Simulation summary

## HNMe2 adsorbed on Co(0001), with a full layer of H in fcc hollows, molecular adsorption, coverage 1.19 nm⁻²
r2SCAN+rVV10 results
remark: at best metastable, as a reacted form is lower in r2SCAN+rVV10
deformation energy of the substrate: 0.35 eV
adsorbate preparation energy: 0.01 eV
interaction energy between the distorted adsorbate and distorted surface: -0.87 eV
nonlocal correlation contribution to the adsorption energy (dispersion): -0.32 eV

## BN (space group No. 216), B-site Y at the (111) ISF, net charge 0 e
r²SCAN results
remark: not checked against measurements
segregation energy at the site closest to the fault plane (negative = bound): -0.988 eV
change in fault energy per 1% of sites, estimated for a dilute random solid solution: -38.2 mJ/m²

## unsupported (211) nanosheet comprising 5 cationic layers of antipolar Pbca-HfO₂, Miller indices referred to a 10.0 × 5.2 × 5.0 Å cell, under -3% biaxial strain, clean surfaces
r2SCAN+rVV10 results
remark: not checked against measurements
average surface M–O_2c bond length: 1.98 Å
⟨q_Bader⟩ of surface O_2c: -1.25 e
average surface M–O_3c bond length: 2.12 Å
⟨q_Bader⟩ of surface O_3c: -1.33 e
average surface M–O_4c bond length: 2.15 Å
⟨q_Bader⟩ of surface O_4c: -1.34 e

## Sc-doped wurtzite AlN with Sc on 16.7% of cation sites, (0001) thin film, -1% epitaxial strain, one Al₄₀Sc₈N₄₈ SQS supercell, lowest unconstrained path found for ferroelectric switching of 48 f.u.
DFT-LDA results
remark: not checked against measurements
energy barrier for polarization reversal: 85.4 meV per formula unit

## a shorted capacitor of wurtzite Al0.67Sc0.33N (0001) between Ti-ended TiN(111) electrodes, 8 cation planes thick, ordered alloy with zigzag chains of the rarer cation, at +1% biaxial strain, rock-salt TiN strained to fit the film, abrupt single-domain model
r2SCAN+rVV10 results
remark: not checked against measurements
normal component of the electric field within the film (negative if directed against the polarisation): 6.0 MV/cm

## 3C-CSi (space group No. 216), Zn at an interstitial site (Znᵢ), net charge +2 e
HSE06 (partly with r2SCAN force constants) + T-matrix results
remark: not checked against measurements; the defect's scattering is probably a little low; a weak resonance can come from the cell's size
phonon-scattering resonance frequency f_res: 5.3 THz

## Si-I, Tc at an interstitial site (Tcᵢ), charge 0, spin 1/2, about D2d symmetry, nucleus: Si with 4 Si at 2.35 to 2.36 Å, 8.17 Å from the atom with the most spin, mean of 8 alike
DD-PBE0 on HSE06 geometries results
remark: sensitive to the k-mesh; the isotropic part lacks core polarization
²⁹Si isotropic hyperfine coupling constant: -3.92 MHz
anisotropic ²⁹Si hyperfine constant b (A∥ = a + 2b): -0.33 MHz

## zinc-blende GeSi (space group No. 216), Au interstitial migration, an ordered alloy, path: the lowest for long-range travel, charge +1
GGA-PBEsol results
remark: a rival form or path lies close; not checked against measurements
ΔP_min, lowest principal value of the transition-state elastic dipole tensor less the orientational average of the ground-state one (P > 0 for expansion): -2.8 eV
middle principal value of the elastic dipole difference between the transition state and the orientational average of the ground state, positive for expansion: -1.5 eV
maximum eigenvalue of the elastic dipole difference P_saddle − ⟨P_gs⟩, with ⟨ ⟩ the average over orientations (positive = expansive): -0.4 eV